DFT results

* MgPbSnSe3 (P3m1), (11-20) surface, 10.3 Å film: LDA EA 4.14 eV
* monoclinic HfTaS3Se (No. 6): LDA (remark: doubtful: it includes the strain energy of another functional's geometry) ΔEf -1.33 eV per atom
* tetragonal CaPtAl(100) surface (No. 129), 6.3 Å film: r2SCAN nearest-neighbor distance averaged over all atoms 2.672 Å, film thickness (nucleus to nucleus) 4.051 Å, closest atom–atom distance 2.429 Å
* ZrNiSi2 (Cmcm), (001) surface, 7.6 Å film: BEEF-vdW (remark: doubtful: it includes the strain energy of another functional's geometry) specific surface energy 1.53 J/m^2
* MoNi2Si2 (P4/mbm): mBEEF DOS near EF (about ±0.4 eV) 0.203 states/eV per atom
* LiRuPb2O6 (P21/c), Cl substituting for O (site 3 of 3), 1 in 24: r2SCAN lattice parameter a 5.574 Å, lattice constant b 5.636 Å, c-axis lattice parameter 9.731 Å, ⟨dNN⟩ at the dopant site 2.400 Å, change in average atomic volume 4.545 %
* CsPdTe (C2/m), (010) surface, 4.6 Å film: r2SCAN computed VBM–CBM gap 0.46 eV
* rhombohedral In2Ga2BAs5 (No. 160): PBEsol bulk modulus 67 GPa
* tetragonal Ir2NiO6(001) surface (No. 136), 13.9 Å film: HSE12s max. atomic spin moment ms 1.767 Bohr magnetons
* Fe3Al (Fm-3m), Au substituting for Fe (next to 8 Fe), 1 in 24: PBEsol (remark: doubtful) M_tot per cell 44.27 Bohr magnetons
* tetragonal IrRh2Pt12 (No. 87): PET-OMat-S (machine-learned potential) elastic stiffness constant C44 80.47 GPa, highest Gamma-point phonon wavenumber of the calculated cell 181.9 cm⁻¹, alloy formation enthalpy from the I4/m parent compounds RhPt4 and IrPt4 -1.173 meV atom⁻¹, Poisson's ratio (Hill) 0.381, polycrystalline longitudinal sound velocity 4.036 km s⁻¹, transverse elastic wave velocity in the polycrystal 1.771 km s⁻¹
* monoclinic SrYCuSe3 (No. 11): PBEsol (remark: doubtful) reciprocal of the direction-averaged inverse hole effective mass 0.716 m₀